compound, symmetry, theory, result
Fe3RhIr2, "Cmmm, No. 65", r2SCAN, electric field gradient V_zz at Rh -1.62 ×10²¹ V/m²; EFG asymmetry parameter η at the Rh site 0.25
Sr3Pd2Sn3, "Cmcm, No. 63", r2SCAN, resistivity–mean free path product along the worst axis 30.3 ×10⁻¹⁶ Ω m²
Fe5Ge2, "C2/m, No. 12", r2SCAN, E_f -0.01 eV per atom
SrRhSbO6, "P312, No. 149", r2SCAN, energy above the hull (EAH) 82 meV per atom; crystal binding energy relative to isolated atoms 4.65 eV per atom; mass per unit volume 5.30 g/cm³; ΔH_f (incl. SOC) -1.662 eV per atom
Ca3RhPd2, Cmmm, r2SCAN, closest Ca–Rh contact distance 2.96 Å; closest Ca–Pd contact distance 2.99 Å
MgMnGa4Se8, "P-4, No. 81", r²SCAN+rVV10, m_h (∥ ab) 2.5 mₑ; hole effective mass along the c axis 3.7 mₑ
ordered PtGe0.75Si0.25, "Pm, No. 6", r2SCAN, shear modulus G 63.6 GPa; Young's modulus (Y) 169 GPa; Poisson's ratio ν 0.33; mass per unit volume 13.2 g/cm³; bulk modulus (K) 164 GPa; universal anisotropic index 0.30
CsFePdF6, "P312, No. 149", r²SCAN+U, m_h (∥ ab) 10 mₑ
MgHfRhIn, P4mm, r2SCAN, electron occupation of the 5p subshell per indium atom 2.6; occupied In 5p band center relative to the Fermi level -3.14 eV
Pd2CuAu, "R-3m, No. 166", r2SCAN, unscreened intraband plasma energy 6.20 eV; smallest principal value of unscreened ħω_p 5.89 eV; localised surface plasmon Q factor (−ε_1/ε_2) for 633 nm light 0.59; solar absorptance at zero transmittance 32 %; VLT (10 nm film) 26 %; hyperbolic spectral bandwidth Δ(ħω) 0.00 eV
Ho6Zn23, "Fm-3m, No. 225", r2SCAN, C_abs/V of a small sphere in water (400–700 nm) 12 μm²/μm³; C_abs/V of a small sphere in water (700–1350 nm) 3.6 μm²/μm³
Tl2Sr(SeO4)2, "R-3m, No. 166", r²SCAN + spin-orbit coupling, valence-band spin splitting Δ_v 0.00 meV; linear spin-splitting coefficient for holes 0.00 eV Å; conduction-band spin splitting 0.00 meV; conduction-band spin-splitting coefficient α 0.00 eV Å
BiCrO4, "P2/c, No. 13", r²SCAN+U+rVV10, elastic constant C44 34.2 GPa; elastic constant C55 41.0 GPa; elastic constant C66 46.7 GPa; elastic constant C15 12.2 GPa; elastic constant C25 -16.9 GPa; elastic constant C35 27.4 GPa
SrYAg2, "P4/mmm, No. 123", r2SCAN, C_abs/V of a small sphere in water (400–700 nm) 33 μm²/μm³; C_abs/V of a small sphere in water (700–1350 nm) 9.1 μm²/μm³
Rh2Cu3Zn3, Pmmm, r2SCAN, "Drude plasma energy ħΩ_p 5.26 eV; v_F,rms 7.18 ×10⁵ m/s; ρ_0λ product 12.9 ×10⁻¹⁶ Ω m²; smallest intraband plasma frequency 4.97 eV; maximum plasma frequency 5.46 eV; electrical resistivity times electron mean free path (ρ·λ) for transport along the best axis 11.3 ×10⁻¹⁶ Ω m²"
TiPdPt14, P4/mmm, r2SCAN, real part of the dielectric constant at a wavelength of 633 nm -23; imaginary part of the dielectric function at 633 nm 29
LaRhSb, "Pnma, No. 62", r2SCAN, La 5d partial density of states at the Fermi level per eV per La atom 0.55; La 4f partial density of states at the Fermi level per eV per La atom 0.11; Rh 4d partial density of states at the Fermi level per eV per Rh atom 0.84; Sb 5s partial density of states at the Fermi level per eV per Sb atom 0.033; Sb 5p partial density of states at the Fermi level per eV per Sb atom 0.54
UCu4Al8, "I4/mmm, No. 139", r2SCAN, U 6d partial density of states at the Fermi level per eV per U atom 0.49; U 5f partial density of states at the Fermi level per eV per U atom 0.68; Cu 3d partial density of states at the Fermi level per eV per Cu atom 0.062; Al 3p partial density of states at the Fermi level per eV per Al atom 0.16
C13H13N3O4, "Pc, No. 7", r²SCAN+rVV10, energy separation between the two highest valence bands 0.00 eV
LaRuRhP2, "I-4m2, No. 119", r2SCAN, Im ε_inter at ħω = 3 eV 12; Im ε_inter at ħω = 5 eV 9.6
CoNi2Cu, "R3m, No. 160", r2SCAN, bulk modulus K 204 GPa
La2Sn3Bi3, "Pmmm, No. 47", r²SCAN+rVV10, "perceptual lightness L* 85; CIELAB a* (+ red, − green) -1; color parameter b* 2; CIE 1976 a,b chroma 2"
Ca2Ir3AgGe4, P-4m2, r2SCAN, Im ε_inter at ħω = 3 eV 6.2; Im ε_inter at ħω = 5 eV 6.0
Sr2Ag2In, "P4/mbm, No. 127", r2SCAN, volume 28.8 Å3/atom